Crystal & Space group & Functional & Result \\
\hline
Hf$_2$Ge & I4/mcm, no. 140 & r²SCAN & ρλ along the worst axis 30.5 ×10⁻¹⁶ Ω m² \\
NiCu$_2$BS$_4$ & I$\bar{4}$, no. 82 & r²SCAN & ρλ along the worst axis 160 ×10⁻¹⁶ Ω m² \\
IrRhNi$_2$Co & P2$_1$/m, no. 11 & r²SCAN & ρλ along the worst axis 11.6 ×10⁻¹⁶ Ω m²; degree of spin polarization of the current -23 % \\
VTi & Pm, no. 6 & r²SCAN & ρλ along the worst axis 28.1 ×10⁻¹⁶ Ω m² \\
IrTl$_2$KBr$_8$ & P2/m, no. 10 & r2SCAN+rVV10 & ρλ along the worst axis 75.9 ×10⁻¹⁶ Ω m² \\
CrW$_4$V$_4$ & I4/mmm, no. 139 & r²SCAN & ρλ along the worst axis 8.21 ×10⁻¹⁶ Ω m² \\
Pd$_2$BiTe$_2$ & P6$_3$/mmc, no. 194 & r2SCAN+rVV10 & ρλ along the worst axis 16.8 ×10⁻¹⁶ Ω m² \\
Ca6PtAs2 & P-62m & r2SCAN+rVV10 & ρλ along the worst axis 130 ×10⁻¹⁶ Ω m²; degree of spin polarization of the current 16 % \\
CoS2 & Pnnm & r²SCAN & ρλ along the worst axis 25.1 ×10⁻¹⁶ Ω m²; degree of spin polarization of the current 100 % \\
CuAl2-type In$_2$Ag & - & r²SCAN & ρλ along the worst axis 10.1 ×10⁻¹⁶ Ω m² \\
VWRuPt & Pmmm & r²SCAN & ρλ along the worst axis 7.57 ×10⁻¹⁶ Ω m² \\
SmCoC2 & Cc & r²SCAN & ρλ along the worst axis 226 ×10⁻¹⁶ Ω m² \\
Ga5Al4 & I4/mmm & r²SCAN & ρλ along the worst axis 6.27 ×10⁻¹⁶ Ω m² \\
Zr$_5$YN$_4$ & C2/m, no. 12 & r²SCAN & ρλ along the worst axis 39.7 ×10⁻¹⁶ Ω m² \\
Rh$_{12}$Ca$_2$Si$_7$ & P$\bar{6}$, no. 174 & r²SCAN & ρλ along the worst axis 42.6 ×10⁻¹⁶ Ω m² \\
NiCo$_2$MgC & P4/mmm, no. 123 & r²SCAN & ρλ along the worst axis 128 ×10⁻¹⁶ Ω m² \\
Rh$_2$Mo & Pnma, no. 62 & r²SCAN & ρλ along the worst axis 16.2 ×10⁻¹⁶ Ω m² \\
Sc3Ni2IrSn3 & P-62m & r²SCAN & ρλ along the worst axis 56.1 ×10⁻¹⁶ Ω m² \\
NiCuTeO$_6$ & P4$_2$nm, no. 102 & r2SCAN+U & ρλ along the worst axis 720 ×10⁻¹⁶ Ω m²; degree of spin polarization of the current -100 % \\
PtCo$_2$ & Immm, no. 71 & r²SCAN & ρλ along the worst axis 7.79 ×10⁻¹⁶ Ω m²; degree of spin polarization of the current 39 % \\
Cu$_2$GeSiTe$_4$ & Fmm2, no. 42 & r2SCAN+rVV10 & ρλ along the worst axis 977 ×10⁻¹⁶ Ω m² \\
Al$_5$CuSc & P4/mmm, no. 123 & r²SCAN & ρλ along the worst axis 21.7 ×10⁻¹⁶ Ω m² \\
AuNiLa$_4$ & P2$_1$/m, no. 11 & r²SCAN & ρλ along the worst axis 35.4 ×10⁻¹⁶ Ω m² \\
Sn$_2$CuNi & Pmma, no. 51 & r²SCAN & ρλ along the worst axis 15.5 ×10⁻¹⁶ Ω m² \\